| crystal | case | functional | remark | result |
|---|---|---|---|---|
| single-silanol-terminated (101) surface of α-cristobalite SiO$_2$ with a hydroxyl density of 4.9 nm⁻² | etch step (*O)3Si(CF3) + H2O(g) → (*O)3Si(OH) + CHF3(g) (H2O replacing CF3), 1.63 nm² cell | rev-vdW-DF2//r2SCAN+rVV10 | not checked against measurements | energy change on adsorption of the intact reactant (negative if bound) -0.52 eV; reaction energy ΔE$_r$ (free reactants → free products) -1.41 eV; ΔE$_{rxn}$ from isolated reactants to adsorbed products (before desorption) -1.67 eV; energy required to desorb the volatile reaction product 0.26 eV |
| Si(111), with one F on each top Si atom | etch step F2(g) → F (on a further Si) + F (on its neighbour Si and a further Si), with the surface's Si-Si parted (the first reaction of F2 near the Si-Si back bond of (*Si)3SiF), 1.15 nm² cell | rev-vdW-DF2//r2SCAN+rVV10 | not checked against measurements | energy of adsorption before the reaction step (negative if bound) -0.07 eV; reaction energy with the separated reactants as the zero of energy -5.35 eV |